Crystal & Space group & Case & Theory & Mean lattice thermal conductivity at 300 K by the Boltzmann equation in r2SCAN+U [W/(m K)] & Lattice thermal conductivity in its worst direction at 300 K by the Boltzmann equation in r2SCAN+U [W/(m K)] & Ratio of the best direction's lattice thermal conductivity to the worst's at 300 K by the Boltzmann equation in r2SCAN+U \\
\hline
Ca2CoTaO6 & No. 148 & temperature: 300 & Boltzmann equation in r2SCAN+U & 2.57 & 2.37 & 1.13 \\